First-principles data

Task: estimate the DFT (PBE) result for the (11-20) surface plane of Cd2SSe [No. 156] (thickness t = 6.4 Å).
Answer: ionization potential 5.95 eV

Q: What does DFT (PBE) give for an aluminum-on-mercury substitution in CdHgTe2 [No. 156] (Al doping level: 25%)?
A: The lattice constant a is 4.698 Å, the lattice constant c is 7.573 Å, the mean distance from the doped site to its 4 nearest neighbours is 2.704 Å and the change in volume per atom is -0.276 %.

Q: What does r2SCAN meta-GGA give for the (10-10) surface plane of AuZnGa [No. 189] (thickness t = 12.5 Å)?
A: The mean distance to the nearest neighbour is 2.639 Å, the distance between the film's outermost nuclei is 10.77 Å and the shortest distance between two atoms is 2.574 Å.

Q: What does PBE0@PBE give for the (010) surface of In3Al2GaN6 [Cm] (5.0 Å film)?
A: The calculated smallest direct gap is 2.316 eV.